DFT results

BEEF-vdW run on orthorhombic TaV2Ni6Zn3 (space group Cmmm, orthorhombic) finished: formation energy = -0.23 eV per atom
DFT (r2SCAN) run on tetragonal Sr3Ga2S6 (space group I4/mmm, tetragonal) finished: formation energy = -1.58 eV per atom
hybrid DFT (HSE06) run on rhombohedral ordered CdS0.5Se0.5 (space group R-3m, rhombohedral) finished: formation energy = -0.60 eV per atom
MACE-MPA-0 (machine-learned potential) run on monoclinic Zr3Pd2Ni2P4 (space group Pm, monoclinic) finished: cell volume per atom = 15.9 Å³ per atom